Simulation summary

Within optPBE-vdW, Sn3Zn2Te5 [No. 166] (remark: doubtful: it includes the strain energy of another functional's geometry) is found to have an energy of formation of -0.24 eV/atom. WTiTe4 [No. 8] was studied in SevenNet-0 (machine-learned potential) (remark: doubtful: it includes the strain energy of another functional's geometry), where its energy of formation equals -0.44 eV/atom. MnPSe4 [No. 12] was studied in rev-vdW-DF2, where its energy of formation equals -0.26 eV/atom. Within r²SCAN+D3(BJ), C16H12N8S2 [No. 2] is found to have an energy of formation of 0.05 eV/atom. Pb3Zn2Sn3S8 [Cm] was studied in PET-OMAD-S (machine-learned potential), where its energy of formation equals -0.49 eV/atom. Within DFT-PBEsol, La5YSb6 [No. 12] is found to have an energy of formation of -1.24 eV/atom. Within hybrid DFT (HSE06), TlSrF3 [No. 221] (remark: doubtful: two programs disagree under PBEsol) is found to have an energy of formation of -3.05 eV/atom. Within DFT-PBEsol, GaAlBP3 [Cm] is found to have an energy of formation of -0.33 eV/atom. Within AM05, Cs2Na2HfS4 [No. 21] is found to have an energy of formation of -1.43 eV/atom. LaHf [No. 221] was studied in DFT-PBEsol, where its energy of formation equals 0.35 eV/atom. Within DFT (r2SCAN), SnIn2GeP4 [No. 42] is found to have an energy of formation of -0.09 eV/atom. Within DFT (LDA), Co4MgIn3 [No. 123] (remark: doubtful: it includes the strain energy of another functional's geometry) is found to have an energy of formation of 0.06 eV/atom. Within HSE06+D3(BJ), C5Cl2BrI2N [No. 14] is found to have an energy of formation of 0.06 eV/atom. Hg3Sn3S2Te4 [No. 99] was studied in DFT-PBEsol, where its energy of formation equals -0.18 eV/atom. Within hybrid DFT (HSE06), Be2Ag4SiGeTe8 [No. 38] (remark: doubtful: it includes the strain energy of another functional's geometry) is found to have an energy of formation of -0.19 eV/atom. Mg2Zn2Se3Te [No. 5] was studied in hybrid DFT (HSE06) (remark: doubtful: it includes the strain energy of another functional's geometry), where its energy of formation equals -1.04 eV/atom.